α-cristobalite SiO2(101) surface with 4.9 single silanol groups per nm², C atom (in C10H25HfN2O; bonded to 2 H, N and C; one of 2 alike) of the adsorbed product of the step O-Hf(NEtMe)3* + tBuOH → O-Hf(NEtMe)2(OtBu)* + HNEtMe (earlier: Hf(NEtMe)4 binds at O-H and loses NEtMe as HNEtMe), adsorbate coverage of 0.61 per nm²
functional: r²SCAN ΔSCF on r²SCAN+rVV10 geometries
remark: not checked against measurements; the product may have lower forms
C 1s core-level shift with respect to C bound to 2 H, N and C in gaseous TEMAH: -0.26 eV
initial-state part of the C 1s shift (relative to C bonded to 2 H, N and C in gaseous Hf(NEtMe)4): 0.35 eV
final-state (screening) part of the C 1s shift (relative to C bonded to 2 H, N and C in gaseous Hf(NEtMe)4): -0.61 eV